DFT results

[DD-PBE0 on r2SCAN geometries] interstitial Be solute atom in organically modified silicate glass (SiCOH) with two methyl groups to every three Si, average of the lowest-energy sites of the cells (remark: not checked against measurements; the glass is a bond-switching model): trap level E_t − E_v (+2/0) = 5.18 eV
[r2SCAN meta-GGA] cubic Al (Fm3̄m), (111) cleavage through a layer of interstitial O, 3.63 O atoms/nm² (1 per 4 primitive in-plane cells), charge-neutral supercell, cleavage plane between atomic layers 2.30 Å apart, O in the crystal prior to cleavage (remark: estimated from the stress that remains): elongation along the sheet normal = 0.28 Å
[LC-ωPBE-D3(BJ)/SMD//B3LYP-D4] H₃PO₄-promoted aqueous-phase hydrolysis of the Si-Ge linkage in the Si(GeH₃)₂(OH)-GeH₃ cluster representing SiGe, 3 added explicit waters, c(etchant) = 1 mol/L, associative path instead of the lowest path located (remark: this method missed its lab check; ωB97M-V's barriers for Ge and SiGe are far above those from measured etch rates): overall free-energy barrier ΔG‡ (25 °C, largest climb from the reactants or any earlier minimum) = 115.3 kJ mol⁻¹
[rev-vdW-DF2] the reaction Ir(cod)(Cp)* → Ir(Cp)* + cod* on Ir(211) precovered with 7.7 O per nm², 1.82 nm² cell, cod: 1,5-cyclooctadiene (remark: this method missed its lab check on clean surfaces' barriers; any barrier to entering the layer is left out): energy of the activated complex relative to the reactant in the gas phase = -0.24 eV
[r2SCAN+rVV10] clean Cu(111) surface, surface Cu atom (bonded to H and 9 Cu, and to Si of the adsorbate; 0.1 Å above the adsorbate-free surface's top heavy atom) beside reacted SiH3(OH) (split into H3OSi (on Cu) and H (on Cu)), at a coverage of 1.14/nm² (remark: other products may be lower): internuclear distance of the copper-hydrogen bond = 1.70 Å, shortest Cu–Cu bond = 2.50 Å, longest Cu-Cu bond distance = 2.59 Å, distance from surface Cu to the bonded Si atom of the adsorbate = 2.38 Å
[r2SCAN on HSE06 geometries] α-quartz SiO₂ (P3₂21), carbon substituting for silicon complexed with sulfur substituting for oxygen, charge -1, spin 1/2, about C1 symmetry, nucleus: Si with 4 O at 1.60 to 1.62 Å, 2.71 Å from the atom with the most spin (remark: a lower, rearranged state exists): local spin population from Voronoi analysis = 0.006 electrons
[PBEsol ΔSCF on HSE06 geometries] pseudomorphic Si on Si0.75Ge0.25(001), Si atom (bonded to 4 Si at 2.36 to 2.37 Å; 4.1 Å from the defect's centre; 0.7 Å into the Si from the interface) at interstitial H (charge +1; 1.3 Å into the Si from the interface) in a stack (remark: atoms' shifts narrowly missed their lab check; one small model of the interface; the frozen core made Si's shifts 12% too large in test molecules; includes this model's interface dipole): ΔE_B(Si 2p) with respect to the mean E_B inside the Si₀.₇₅Ge₀.₂₅ without the defect = 0.25 eV, initial-state component of the Si 2p binding-energy shift, referenced to the average peak position inside the pristine Si₀.₇₅Ge₀.₂₅ = 0.23 eV, final-state shift ΔE_fin(Si 2p) relative to the defect-free Si₀.₇₅Ge₀.₂₅ interior mean = 0.02 eV
[r2SCAN with HSE06 band edges] cubic Zn₄SeS₃ (P4̄3m), antimony substituting for zinc, ordered alloy (remark: such peaks were too low in GaN): emission peak energy for radiative hole capture in charge state 0 = 1.55 eV
[harmonic transition-state theory on r2SCAN+rVV10//rev-vdW-DF2] reaction Al(iPr-amd)(C2H5)2* → Al(iPr-amd)(C2H5)* + C2H5* on Al-terminated Ni2Al3(10-11), iPr-amd: N,N'-diisopropylacetamidinate (remark: the same calculation in rev-vdW-DF2 missed its lab check on barriers): log10 of the forward rate constant in s⁻¹ at 200 °C = 2.4, log10 of the forward rate constant in s⁻¹ at 300 °C = 4.3, log10 of the forward rate constant in s⁻¹ at 400 °C = 5.6, log10 of the reverse rate constant in s⁻¹ at 300 °C, per site at unit coverages = -5.4, log10 of the reactive sticking coefficient at 300 °C = -1.9
[r2SCAN on PBEsol geometries] cubic Rh (Fm3̄m), randomly distributed substitutional Nb on Rh sites, N_defects/N_sites = 12.0/100: approx. Rh share of PDOS(E_F) = 94 %, approx. Nb share of PDOS(E_F) = 6 %
[RPBE] an O vacancy near the interface of amorphous La2O3 on amorphous SiO2, 1.8 Å into the amorphous La2O3 from interface 1, total charge 0, reaction: the O vacancy + H2 → 2 H on its cations (remark: one path at one site in one model; the top is that of the reactants' approach, before the bond breaks; a lower spin state wasn't relaxed; not checked against measurements): apparent activation energy relative to the separated neutral site and gas-phase H₂ = 0.73 eV
[DD-PBE0 on HSE06 geometries] wurtzite AlN (P63mc), Li on Al's site next to S on N's site, charge +2, spin 3/2, about C3v symmetry (remark: the ground state is unsure): N↑ − N↓ summed over all Al atoms = 0.05 electrons, N↑ − N↓ summed over all Li atoms = 0.10 electrons, N↑ − N↓ summed over all N atoms = 2.69 electrons, N↑ − N↓ summed over all S atoms = 0.17 electrons
[DFT (PBEsol)] Sn_2/TaC(100) (clean surface), lowest-energy isomer identified, without surface reaction (remark: the same calculation in r2SCAN+rVV10 missed its lab check; the program warned about an electronic state): binding energy per atom relative to free atoms (positive = bound) = 3.87 eV
[RPBE at r2SCAN's lattice] GaAs, silicon substituting for arsenic complexed with lithium at an interstitial site, charge 0, C3v symmetry, local vibrational mode: the highest of 4, shared by the defect's Si and Li: vibrational wavenumber in the harmonic approximation using a cell with 64 sites and a single k point = 452 cm^-1
[r2SCAN meta-GGA] ZnSe, zinc-site vacancy complexed with a zinc-site vacancy, defect charge of -2: Bader atomic charge at a single Se site (distance to defect centre: 4.2 Å) = -0.81 e, average partial charge from Bader analysis of 2 zinc atoms 4.4 Å away from the defect center = 0.78 e, average partial charge from Bader analysis of 2 zinc atoms 5.1 Å away from the defect center = 0.79 e, average partial charge from Bader analysis of 2 zinc atoms 5.2 Å away from the defect center = 0.78 e, Bader atomic charge at a single Zn site (distance to defect centre: 5.9 Å) = 0.79 e, Bader atomic charge at a single Zn site (distance to defect centre: 6.3 Å) = 0.77 e
[r2SCAN+rVV10] GaAlSb2 (P-4m2), Ti on Al's site, an ordered alloy: titanium Bader net charge at a total defect charge of +1 = 1.37 e, titanium Bader net charge at a total defect charge of 0 = 1.30 e, titanium Bader net charge at a total defect charge of -1 = 1.17 e